{"compound": "Si(OEt)4 adsorbed on bare rutile TiO2(110)", "system": "undissociated, 0.87 molecules/nm²", "method": "HSE06-D3//r2SCAN+rVV10", "remark": "not checked against measurements; depends on the slab's thickness; at best metastable, as a reacted form is lower in r2SCAN+rVV10", "E_ads (negative for stable adsorption) [eV]": -2.35}
{"compound": "RhCl adsorbed on Rh(211) precovered with 3.7 Cl per nm²", "system": "1.07 nm² cell", "method": "optB88-vdW//rev-vdW-DF2", "remark": "the same calculation in rev-vdW-DF2 missed its lab check on clean surfaces", "ΔEf (vs. Rh(s), HCl(g), H₂(g)) [eV]": -0.86, "adsorption energy penalty vs. the clean surface (positive = weaker binding) [eV]": 0.34}
{"compound": "amorphous In-Ga oxide (In:Ga = 3:1)", "system": "In atom (bonded to 6 O at 2.10 to 2.51 Å), defect-free, quenched sample 4", "method": "HSE06 on r2SCAN geometries", "remark": "such values missed their lab check, which had only other elements; a learned potential made the glass; the sign means little, as η is near 1", "¹¹⁵In C_Q [MHz]": -172}
{"compound": "gas-phase dissociative ionization e⁻ + MoO2(acac) → MoO(acac) + O⁺ + 2 e⁻", "system": "acac: acetylacetonato", "method": "r2SCAN-D4//ωB97X-D3(BJ)", "remark": "not checked against measurements; a ground state's spin is unsure", "minimum energy thermochemically required for the reaction at 0 K [eV]": 20.38}
{"compound": "In-doped wurtzite GaN with In on 8.33% of cation sites", "system": "(0001)-oriented film at +3% biaxial strain, single Ga₄₄In₄N₄₈ special quasirandom structure, monodomain", "method": "r2SCAN+rVV10", "remark": "this method missed its lab check", "effective thin-film piezoelectric coefficient d33,f (substrate-clamped, along the surface normal) [pm/V]": 3.79}
{"compound": "amorphous HfO2 with 6.7 OH per nm²", "system": "full inhibitor layer of 1,2,4-triazole (bound by triazole + OH* → C2H2N3* + H2O), 1.19 nm² cell, 4.2 molecules per nm²", "method": "optB88-vdW//r2SCAN+rVV10", "remark": "r2SCAN+rVV10 missed its lab check on layers' densities and losses; one patch of a glass that a learned potential made", "average reaction energy per molecule [eV]": -0.36, "reaction energy for refilling the vacancy left by the most weakly bound molecule [eV]": -0.21}
{"compound": "bare wurtzite ZnO(10-10)", "system": "C atom (in C9H24HfN3; bonded to 3 H and N; one of 3 alike) of the adsorbed product of the step Hf(NEtMe)4 → Hf(NEtMe)3* + NEtMe*, coverage 0.75 per nm²", "method": "PBEsol ΔSCF on r2SCAN+rVV10 geometries", "remark": "not checked against measurements; the product may have lower forms", "C 1s BE shift with respect to C attached to 3 H and one N in gas-phase tetrakis(ethylmethylamino)hafnium [eV]": -0.03}
{"compound": "methylated amorphous SiO2 (a model of SiOCH), with 2.8 Si-CH3 and 1.4 OH per nm²", "system": "reaction OH* + imidazole → N2C3H3* + H2O, 1.45 nm² cell", "method": "rev-vdW-DF2//r2SCAN+rVV10", "remark": "r2SCAN+rVV10 missed its lab check on barriers; one patch of a glass that a learned potential made; the slab may have a lower form", "reaction barrier from the adsorbed state [eV]": 2.35, "transition-state energy relative to the separated reactants [eV]": 1.32}
{"compound": "β-Si₃N₄(0001) with surface densities of 6.0 nm⁻² for NH₂ and 6.0 nm⁻² for NH", "system": "band of the antisymmetric N-H stretch of weakly hydrogen-bonded NH2 bonded to Si (one mode per cell) at the reacting site before the step N-H* + SiH2I2 → N-SiH2I* + HI, slab model with a cell area of 1.5 nm²", "method": "rev-vdW-DF2", "remark": "such values missed their lab check in r2SCAN+rVV10", "band position (harmonic approximation) [1/cm]": 3492}
{"compound": "bare tungsten(110)", "system": "dichlorobis(cyclopentadienyl)hafnium adsorbed on a full inhibitor layer of acetic acid (bound by AcOH → C2H3O2* + ½ H2; 7.4 per nm²), 1.48 nm² periodic slab model", "method": "rev-vdW-DF2//r2SCAN+rVV10", "remark": "not checked against measurements", "molecular adsorption energy (negative if bound) [eV]": -0.46}
{"compound": "hexagonal TaSi₂", "space_group": "P6₂22, no. 180", "system": "substitutional Mg on the Ta site", "method": "r²SCAN", "remark": "not checked against measurements", "dissolution energy of Mg with elemental bulk Mg and Ta as reference states [eV]": 2.79}
{"compound": "amorphous Ga-Zn mixed oxide with a molar Ga-to-Zn ratio of 1:1", "system": "Zn atom (neighbours O at 1.98, 1.99, 2.04 and 2.07 Å; nearest metal Ga at 2.87 Å; 4.38 Å from the defect) at an O vacancy holding one H (charge 0; as H on metal; the missing O was bonded to 2 Ga and 2 Zn; nearest metals Ga at 1.8 Å, Ga at 1.8 Å, Zn at 2.3 Å, Zn at 2.3 Å and Zn at 3.5 Å)", "method": "LAK on r2SCAN geometries", "remark": "not checked against measurements; a learned potential made the glass; the isotropic part lacks core polarization; this form is never the stable one in HSE06", "A_iso(⁶⁷Zn) [MHz]": 15.3, "smallest-magnitude principal component of the zinc-67 hyperfine interaction [MHz]": 14.9, "principal ⁶⁷Zn HFCC (middle in magnitude) [MHz]": 15.4, "largest-magnitude principal value of the ⁶⁷Zn hyperfine tensor [MHz]": 15.7}